* trigonal ScMn3O5H in P-3m1: r2SCAN+rVV10 net magnetic moment 0.00 μB/atom
* monoclinic Be2LiKF6 in C2/c: r²SCAN net magnetic moment 0.00 μB/atom